[r²SCAN+rVV10] C3H8ON2 in Fdd2: absolute value of the nuclear quadrupole coupling constant of nitrogen = 4.61 MHz, highest N NQR frequency = 3.80 MHz
[r²SCAN+U] MgMnO7P2 in P-1: single-crystal elastic constant C45 = -16.0 GPa, single-crystal elastic constant C46 = 3.1 GPa, single-crystal elastic constant C56 = -1.2 GPa
[r²SCAN+U] Cl5Cs2FU in Cm: conduction-band effective mass at 10° from the a axis = 19 m_e, conduction-band effective mass at 10° from the normal to the (001) plane = 20 m_e, electron effective mass along the b axis = 26 m_e
[r2SCAN meta-GGA] C14 Laves phase Re2Zr: V/N = 17 Å3/atom
[r2SCAN meta-GGA] AsN2Ti3 in P63/mmc: plasma frequency = 4.50 eV, Fermi velocity vF (rms) = 3.92 ×10⁵ m/s, ρλ = 10.4 ×10⁻¹⁶ Ω m², plasma frequency along the direction where it is lowest = 4.16 eV, ωp,max = 5.12 eV, ρ0λ along the best axis = 8.89 ×10⁻¹⁶ Ω m²
[r2SCAN meta-GGA] MgY3Zn8 in R3m: V/N = 18 Å3/atom
[r2SCAN meta-GGA] YPd2Ge in Pnma: imaginary part of the dielectric constant due to interband transitions at 0.5 eV = 46, imaginary part of the dielectric constant due to interband transitions at 0.75 eV = 35, imaginary part of the dielectric constant due to interband transitions at 1 eV = 27, imaginary part of the dielectric constant due to interband transitions at 1.25 eV = 27, imaginary part of the dielectric constant due to interband transitions at 1.5 eV = 26, imaginary part of the dielectric constant due to interband transitions at 2 eV = 22
[r2SCAN meta-GGA] BeS2Zn in Cm: hole effective mass along the b axis = 0.29 m_e, valence-band hole effective mass at an angle of 24° to the reciprocal axis c* = 0.83 m_e, hole mass 2° off [10−1] = 5.0 m_e
[r2SCAN meta-GGA] Ag3Ca6Pd in P21/m: plasma frequency = 2.64 eV, Fermi velocity vF (rms) = 3.64 ×10⁵ m/s, ρλ = 28.0 ×10⁻¹⁶ Ω m², plasma frequency along the direction where it is lowest = 2.49 eV, ωp,max = 2.74 eV, ρ0λ along the best axis = 25.8 ×10⁻¹⁶ Ω m²
[r²SCAN+U] Ni2O16P5 in P2/c: formation energy per atom = -2.0 eV/atom
[r2SCAN meta-GGA] ZrSn3 in Cmcm: imaginary part of the dielectric constant due to interband transitions at 3 eV = 20, imaginary part of the dielectric constant due to interband transitions at 5 eV = 9.0
[r²SCAN+U+rVV10] BaBr8Fe2Tl in P1: valence-band separation Ev1 − Ev2 within the VBM spin channel = 0.41 eV